Calculated properties

| Compound | Symmetry | Method | Result |
|---|---|---|---|
| CsLiZnS₂ | I4̄m2 | r²SCAN + SOC | spin-orbit split-off energy 0.10 eV; valence-band spin-splitting energy 0.00 meV; conduction-band spin splitting Δc 0.00 meV |
| half-Heusler ZrPtSn | - | r²SCAN + SOC | spin-orbit split-off energy 0.59 eV; valence-band spin-splitting energy 0.00 meV; conduction-band spin splitting Δc 21 meV; conduction-band spin-splitting coefficient α 0.34 eV Å |
| SrCuScSe2S | Cmcm | r²SCAN + SOC | spin-orbit split-off energy 0.13 eV; valence-band spin-splitting energy 0.00 meV; VB spin-splitting coefficient α 0.00 eV Å; conduction-band spin splitting Δc 0.00 meV; conduction-band spin-splitting coefficient α 0.00 eV Å |
| Ag4IBr3 | I-42m | r²SCAN + SOC | spin-orbit split-off energy 0.27 eV; valence-band spin-splitting energy 0.00 meV; VB spin-splitting coefficient α 0.10 eV Å; conduction-band spin splitting Δc 0.00 meV |
| CaLaAgSe₃ | Cmcm | r²SCAN + SOC | spin-orbit split-off energy 0.24 eV; valence-band spin-splitting energy 0.00 meV; VB spin-splitting coefficient α 0.00 eV Å; conduction-band spin splitting Δc 0.00 meV; conduction-band spin-splitting coefficient α 0.00 eV Å |
| Ra₃Y₂MoO₉ | P3̄m1 | r²SCAN + SOC | spin-orbit split-off energy 0.066 eV; valence-band spin-splitting energy 0.00 meV; VB spin-splitting coefficient α 0.00 eV Å; conduction-band spin splitting Δc 0.00 meV; conduction-band spin-splitting coefficient α 0.00 eV Å |
| SrZnCl4 | I41/a | r²SCAN + SOC | spin-orbit split-off energy 0.089 eV; valence-band spin-splitting energy 0.00 meV; VB spin-splitting coefficient α 0.00 eV Å; conduction-band spin splitting Δc 0.00 meV; conduction-band spin-splitting coefficient α 0.00 eV Å |
| SrLaAgSe₂S | Cmcm | r²SCAN + SOC | spin-orbit split-off energy 0.16 eV; valence-band spin-splitting energy 0.00 meV; VB spin-splitting coefficient α 0.00 eV Å; conduction-band spin splitting Δc 0.00 meV; conduction-band spin-splitting coefficient α 0.00 eV Å |
| rock-salt BaS | Fm3̄m | r²SCAN + SOC | spin-orbit split-off energy 0.13 eV; valence-band spin-splitting energy 0.00 meV; VB spin-splitting coefficient α 0.00 eV Å; conduction-band spin splitting Δc 0.00 meV; conduction-band spin-splitting coefficient α 0.00 eV Å |
| cubic perovskite SrSiO₃ | - | r²SCAN + SOC | spin-orbit split-off energy 0.019 eV; valence-band spin-splitting energy 0.00 meV; VB spin-splitting coefficient α 0.00 eV Å; conduction-band spin splitting Δc 0.00 meV; conduction-band spin-splitting coefficient α 0.00 eV Å |
| FeSn₃Se | Pm3̄m | r²SCAN + SOC | spin-orbit split-off energy 0.15 eV; valence-band spin-splitting energy 0.00 meV; VB spin-splitting coefficient α 0.00 eV Å; conduction-band spin splitting Δc 0.00 meV; conduction-band spin-splitting coefficient α 0.00 eV Å |
| B3 BeSe | - | r²SCAN + SOC | spin-orbit split-off energy 0.43 eV; valence-band spin-splitting energy 0.00 meV; conduction-band spin splitting Δc 0.00 meV |